Formula  Space group  Method  Remark  Result
LiGaC4N4  P-43m  DFT-HSE06  without LO-TO splitting  top zone-centre optical mode 2374 cm^-1
Ge7STe6  R-3m  DFT-HSE06  -  calculated E_gap 0.4 eV